DFT results

a-Ga-Zn-O (cation ratio Ga:Zn = 5:1), O atom (bonded to 2 Ga and 1 Zn at 1.83 to 2.07 Å), pristine structure from quench run 3 / HSE06 on r²SCAN geometries (remark: such values missed their lab check; a learned potential made the glass) / ¹⁷O quadrupolar coupling constant C_Q: 4.93 MHz
amorphous Ga2O3, O atom (bonded to 3 Ga; 2.84 Å from the defect) at an O vacancy (charge +2; the missing O was bonded to 3 Ga; nearest metals Ga at 2.2 Å, Ga at 2.5 Å, Ga at 2.5 Å, Ga at 3.0 Å and Ga at 3.6 Å) / LAK on r²SCAN geometries (remark: such values missed their lab check; a learned potential made the glass) / ¹⁷O quadrupolar coupling constant C_Q: 6.10 MHz
glassy In2O3, O atom (bonded to 3 In; 3.83 Å from the defect) at interstitial H (charge -1; as H on metal; nearest metals In at 1.9 Å, In at 2.0 Å, In at 2.9 Å, In at 3.3 Å and In at 3.4 Å) / DFT-r2SCAN (remark: such values missed their lab check; a learned potential made the glass; the structure isn't a minimum in HSE06; usually not the lowest form at this charge) / ¹⁷O quadrupolar coupling constant C_Q: 3.50 MHz / asymmetry ηQ of the quadrupole coupling tensor: 0.26
glassy InGaZnO4, O atom (bonded to 1 In and 2 Ga; 2.67 Å from the defect) at an O vacancy holding one H (charge -1; as H on metal; the missing O was bonded to 2 In, 1 Ga and 1 Zn; nearest metals In at 1.8 Å, Zn at 1.9 Å, Ga at 2.3 Å, In at 2.6 Å and Zn at 3.0 Å) / HSE06 on r²SCAN geometries (remark: such values missed their lab check; a learned potential made the glass; it may ionize in a larger cell; metals trap two of the electrons, and in HSE06 such forms are almost never as stable as charge +1) / ¹⁷O quadrupolar coupling constant C_Q: 6.24 MHz